Simulation summary

Calculations on the aqueous cleavage of the Si-N bond of Si(NHSiH3)2(OH)-NHSiH3 (a cluster model of silicon nitride) by HCl (3 further explicit waters, etchant at 1 mol/L, its parts already together, an alternative to the lowest path found, direct path with no adduct) with ωB97M-V/C-PCM//B3LYP-D4 (remark: this method missed its lab check; ωB97M-V's Si-N barriers are far below those from measured etch rates) yield a Gibbs energy barrier at 25 °C (largest rise from the reactants or any minimum reached first) of 48.8 kJ/mol.

With HSE06-D3(BJ)//r2SCAN+rVV10, we obtain for the reaction Zn(hfac)* + F* + Hhfac(g) → Zn(hfac)2* + HF(g) at the added Zn atom (originally bonded to 5 F) on ZnF2(110) with one added ZnF2 unit (1.65 nm² cell) (remark: not checked against measurements) a reaction energy of the ligand's uptake of -0.33 eV.

With optB86b-vdW on r2SCAN geometries, we obtain for Hf diffusion via vacancies in titanium disilicide in Fddd (at a Ti lattice site with a paired Ti vacancy, cell axes ordered a < b < c, rich limits bounded by the pure elements or by spontaneously forming vacancies, no competing compounds included) (remark: the same calculation in r2SCAN missed its lab check; an upper bound; diffusion in real samples may be far faster) an activation energy of diffusion with equilibrium vacancies (Ti-rich) of 7.73 eV and an activation energy of diffusion with equilibrium vacancies (Si-rich) of 6.08 eV.

Calculations on gaseous Ru(CO)2(CNMe) (name: dicarbonyl(methyl isocyanide)ruthenium) with ωB97M-V without VV10//ωB97X-D3(BJ) (remark: not checked against measurements) yield a mean static electronic polarizability of 17.1 Å³.